Calculated properties

Tl$_{3}$ErSb$_{2}$S$_{6}$ (C2/m); r2SCAN+rVV10; average Bader charge of Tl: 0.60 e; average Bader charge of Er: 1.94 e; average Bader charge of Sb: 1.30 e; average Bader charge of S: -1.05 e